(010) FeNiB2 surface (Pmn21, orthorhombic), 10.2 Å film; PET-OMat-S (machine-learned potential); surface formation energy 2.10 J/m²
(0001) HfNi3 surface (P63/mmc, hexagonal), 10.7 Å film; PBEsol (remark: doubtful); mean density of states in a window of roughly ±0.2 eV centred on EF 0.481 states/eV per atom